According to r2SCAN meta-GGA, a (110) slab of cubic ZnInSn (F-43m) (film thickness 13.9 Å) has a theoretical energy band gap of 0.00 eV. At the r2SCAN meta-GGA level, tetragonal Y2Ni4AlGe3 (P-4m2) shows a theoretical energy band gap of 0.00 eV. At the HSEsol+SOC level, GeSi3 (I-42d) shows a theoretical energy band gap of 1.00 eV. At the HISS level, a (100) slab of tetragonal Ca2CuFeO3S (P4/nmm) (film thickness 3.7 Å) (remark: doubtful: the run may have ended in a false, metastable or unconverged electronic or spin state) shows a theoretical energy band gap of 0.00 eV. At the GGA-PBEsol level, monoclinic Ni2AlP (P21/c) shows a theoretical energy band gap of 0.00 eV. At the HSE06 hybrid DFT level, a (110) slab of tetragonal Zr3NbPd2 (P4/mmm) (film thickness 9.5 Å) shows a theoretical energy band gap of 0.00 eV. At the HSE06+D3(BJ) level, a 2D slab of monoclinic Ti2Sn3S4Se6 (Cm) (layer count 1) shows a theoretical energy band gap of 1.07 eV. According to HSE06+D3(BJ), a sheet of ScCl (R-3m) (2 layers) has a theoretical energy band gap of 0.00 eV. According to HSE06 hybrid DFT, a (100) slab of tetragonal TaW4 (I4/m) (film thickness 10.7 Å) has a theoretical energy band gap of 0.00 eV. According to SG4, orthorhombic Ti3Rh6Sn2Ge (Immm) has a theoretical energy band gap of 0.00 eV. According to HISS, tetragonal TiRh5Ga4 (P4/mmm) has a theoretical energy band gap of 0.00 eV. At the HSE06 hybrid DFT level, monoclinic Pd8ZnIn2 (C2/m) shows a theoretical energy band gap of 0.00 eV. According to vdW-DF2, Cu3CdSn2O6 (P4mm) has a theoretical energy band gap of 0.00 eV. According to GGA-PBEsol, triclinic ordered K0.5Na0.5Ta0.5Nb0.5S3 (P1) (remark: doubtful: the gap is so narrow that the bands may be crossed or inverted) has a theoretical energy band gap of 0.13 eV. According to HSE06 hybrid DFT, a (11-20) slab of rhombohedral KAgF6 (R-3m) (film thickness 11.5 Å) has a theoretical energy band gap of 3.50 eV. At the HSE06 hybrid DFT level, a (11-20) slab of hexagonal ordered Hf0.5Ti0.5Pd2Al (P-6m2) (film thickness 6.3 Å) shows a theoretical energy band gap of 0.00 eV.